Calculated properties

The point defect Nb_Ge in germanium-I (dopant-favourable growth limit, (Δμ_Nb, Δμ_Ge) = (-0.98, 0) eV with respect to the elements) was studied in r2SCAN with HSE06 band edges (remark: an unsure finite-size correction; the defect may not keep this charge in a larger cell; not checked against measurements), where its charge-state -3 formation energy (EF at the VB maximum) equals 6.36 eV.
The point defect In_Sb in antimonselite (antimony triselenide) (4c Wyckoff site, 5-fold coordinated by selenium at 2.84 Å on average, optimal growth conditions for incorporation, indium and antimony chemical potentials of -1.01 and 0 eV relative to the pure elements) was studied in r2SCAN+rVV10 with HSE06 band edges (remark: not checked against measurements), where its charge-state 0 formation energy (EF at the VB maximum) equals 0.48 eV and its defect formation enthalpy with the Fermi energy at midgap equals 0.48 eV.
The point defect W_Zr in HZO (Cmmm) (dopant-favourable growth limit, (Δμ_W, Δμ_Zr) = (0, -4.94) eV with respect to the elements) was studied in r2SCAN with HSE06 band edges (remark: the host itself is unstable; the chemical potentials are unsure; not checked against measurements), where its charge-state +2 formation energy (EF at the VB maximum) equals -5.92 eV, its charge-state +1 formation energy (EF at the VB maximum) equals -2.87 eV, its charge-state 0 formation energy (EF at the VB maximum) equals 0.68 eV, its charge-state -1 formation energy (EF at the VB maximum) equals 4.68 eV and its defect formation enthalpy with the Fermi energy at midgap equals -0.62 eV.
Interstitial Cr in h-BN (P63/mmc) (in the growth that favours it most, with chemical potentials relative to the elements of 0 eV for Cr) was studied in r2SCAN+rVV10 with HSE06 band edges (remark: a lower state may be missing; not checked against measurements), where its charge-state +1 formation energy (EF at the VB maximum) equals 0.83 eV, its charge-state 0 formation energy (EF at the VB maximum) equals 4.44 eV, its charge-state -1 formation energy (EF at the VB maximum) equals 9.70 eV, its charge-state -2 formation energy (EF at the VB maximum) equals 15.60 eV and its defect formation enthalpy with the Fermi energy at midgap equals 3.59 eV.
Ti on Cd's site in zinc-blende CdS (F-43m) (in the growth that favours it most, with chemical potentials relative to the elements of -1.74 eV for Ti and 0 eV for Cd) was studied in r2SCAN with HSE06 band edges (remark: not checked against measurements), where its charge-state +2 formation energy (EF at the VB maximum) equals -1.93 eV, its charge-state +1 formation energy (EF at the VB maximum) equals -0.76 eV, its charge-state 0 formation energy (EF at the VB maximum) equals 1.25 eV and its defect formation enthalpy with the Fermi energy at midgap equals 0.18 eV.
Within r2SCAN with HSE06 band edges, the point defect Sb_Cu in cuprite (copper(I) oxide) (μ_Sb − μ_Sb(elemental) = 0 eV, μ_Cu − μ_Cu(elemental) = 0 eV) (remark: not converged with the cell's size; not checked against measurements) is found to have a charge-state +2 formation energy (EF at the VB maximum) of -0.36 eV, a charge-state +1 formation energy (EF at the VB maximum) of 0.19 eV, a charge-state 0 formation energy (EF at the VB maximum) of 1.24 eV, a charge-state -1 formation energy (EF at the VB maximum) of 2.99 eV, a charge-state -2 formation energy (EF at the VB maximum) of 4.92 eV and a defect formation enthalpy with the Fermi energy at midgap of 1.21 eV.
The point defect Ti_i in hexagonal indium nitride (Ti chemical potential of -3.77 eV relative to its elemental reference) was studied in r2SCAN with HSE06 band edges + a hydrogenic model with r2SCAN's band mass (remark: an unsure finite-size correction; a lower state may be missing; not checked against measurements), where its charge-state +3 formation energy (EF at the VB maximum) equals 0.55 eV, its charge-state +2 formation energy (EF at the VB maximum) equals 1.18 eV, its charge-state +1 formation energy (EF at the VB maximum) equals 1.84 eV and its charge-state 0 formation energy (EF at the VB maximum) equals 2.51 eV.
The point defect As_Hf in monoclinic hafnia (dopant-favourable growth limit, (Δμ_As, Δμ_Hf) = (-0.76, -8.21) eV with respect to the elements) was studied in r2SCAN with HSE06 band edges (remark: not checked against measurements), where its charge-state +1 formation energy (EF at the VB maximum) equals -0.67 eV, its charge-state -1 formation energy (EF at the VB maximum) equals 3.69 eV and its defect formation enthalpy with the Fermi energy at midgap equals 0.85 eV.
The point defect Ru_i in wurtzite aluminum nitride (best-case growth conditions for incorporation, μ_Ru = 0 eV with the elemental standard state as zero) was studied in r2SCAN with HSE06 band edges (remark: a lower state may be missing; an unsure finite-size correction; not checked against measurements), where its charge-state +4 formation energy (EF at the VB maximum) equals 2.08 eV, its charge-state +3 formation energy (EF at the VB maximum) equals 1.56 eV, its charge-state +2 formation energy (EF at the VB maximum) equals 2.27 eV and its defect formation enthalpy with the Fermi energy at midgap equals 7.87 eV.
The point defect La_Ga in gallium aluminum nitride GaAl7N8 (Cm) (alloy with ordered site occupancies, growth conditions best suited to forming the defect, μ_La − μ_La(elemental) = -2.21 eV, μ_Ga − μ_Ga(elemental) = -0.27 eV) was studied in r2SCAN with HSE06 band edges + a polaron self-interaction correction (remark: not converged with the cell's size; not checked against measurements), where its charge-state +1 formation energy (EF at the VB maximum) equals 2.58 eV.
Interstitial F in zinc-blende InAs (F-43m) (in the growth that favours it most, with chemical potentials relative to the elements of -3.54 eV for F) was studied in r2SCAN+rVV10 with HSE06 band edges + a hydrogenic model with r2SCAN's band mass (remark: a lower state may be missing; not checked against measurements), where its charge-state 0 formation energy (EF at the VB maximum) equals 1.23 eV.
Within r2SCAN with HSE06 band edges + a polaron self-interaction correction, La on Sn's site in rutile SnO2 (P42/mnm) (in the growth that favours it most, with chemical potentials relative to the elements of -8.19 eV for La and -3.41 eV for Sn) (remark: not checked against measurements) is found to have a charge-state 0 formation energy (EF at the VB maximum) of 4.22 eV.